formula, symmetry, method, cell volume per atom [Å^3/atom]
TiReAs2, No. 26, PET-OMat-S (machine-learned potential), 16
Au2GaS3, No. 9, GGA-PBEsol, 21